Calculated properties

* Cl-adsorbed InP(110) (θ = 2.7 Cl/nm², initially adsorbate-free surface), removal of one surface atom as InCl3(g), 1.47 nm² slab cell: rev-vdW-DF2//r2SCAN+rVV10 (remark: not checked against measurements; a rebuilt layer, which a real surface needn't reach; an upper bound) removal energy at the easiest site found, with any ligands taken from the surface 4.66 eV
* the reactant complex of the gas-phase ligand exchange ReF6 + AlCl3 → ReClF5 + AlCl2F, doublet: ωB97X-D3(BJ) d(Re–F) for the bond broken by the reaction 1.94 angstrom, Mayer bond order (MBO) of the Re–F bond cleaved during the reaction 0.65, d(Al–Cl) for the bond broken by the reaction 2.10 angstrom, Mayer bond order (MBO) of the Al–Cl bond cleaved during the reaction 1.17, rhenium–chlorine distance for the bond that the reaction forms 4.05 angstrom, Mayer bond order (MBO) of the Re–Cl bond created during the reaction 0.03
* adsorbate-free Cu(111), C atom (bonded to O and Ru, and to Cu of the surface; one of 2 alike) of intact adsorbed RuCpEt(CO)2, 1.14 nm⁻² coverage: RPBE ΔSCF on r2SCAN+rVV10 geometries (remark: its lab check passed, but had no case like this) EB(C 1s) (EF = 0, calibrated to one experimental line) 285.83 eV
* capacitor at V = 0 (film: wurtzite ZnO (0001), both electrodes: ZrN (111) with N termination), tFE = 8 cation layers, ZrN (rock salt) strained to the FE, abrupt interfaces, single domain: r2SCAN+rVV10 (remark: not checked against measurements; carriers spilled into the film in r2SCAN+rVV10, so barriers and fields reflect a pinned band edge, not the interface) normalized out-of-plane polarization P/P_bulk in the middle of the film 95 %
* GaAs, beryllium–arsenic defect pair (Be_Ga–As_Ga), charge 0, spin 1/2, about Cs symmetry, nucleus: Ga with 4 As at 2.45 to 2.46 Å, 10.14 Å from the atom with the most spin: DD-PBE0 on HSE06 geometries integrated spin magnetization in the atom's Voronoi volume 0.010 electrons
* surface-fluorinated (-111)-oriented monoclinic HfO2 (fluorine areal density 18.3 nm⁻²), Sn atom (bonded to 4 N) of intact adsorbed Sn(NMe2)4, 0.76 nm⁻² coverage: PBEsol ΔSCF on r2SCAN+rVV10 geometries (remark: not checked against measurements; the surface is metastable, as it has a lower form; a bond of the surface opens) core-level Sn 3d5/2 binding-energy shift relative to Sn bonded to 4 N in gaseous Sn(NMe2)4 2.53 eV
* gaseous Mo(CO)4(SMe2), name: tetracarbonyl(dimethyl sulfide)molybdenum: G0W0@ωB97X-D3(BJ)//ωB97X-D3(BJ) (remark: not checked against measurements) IE of occupied level 19, numbered from the top with degenerate levels merged 18.3 eV, IE of occupied level 20, numbered from the top with degenerate levels merged 18.6 eV, IE of occupied level 21, numbered from the top with degenerate levels merged 20.6 eV, IE of occupied level 22, numbered from the top with degenerate levels merged 23.7 eV, IE of occupied level 23, numbered from the top with degenerate levels merged 26.0 eV, IE of occupied level 24, numbered from the top with degenerate levels merged 33.3 eV
* amorphous SiO2 with 4.1 OH/nm², band of the Si-O stretch of OH bonded to Si (2 modes per cell) at the reacting site after the step O-H* + Si(nPr)(OMe)3 → O-Si(nPr)(OMe)2* + MeOH, 1.5 nm² per periodic cell: rev-vdW-DF2 (remark: not checked against measurements; one small patch, and a learned potential made the glass; the product may have lower forms; less sure, as it couples to atoms that were held) surface-normal component of the infrared intensity per cell 87 km/mol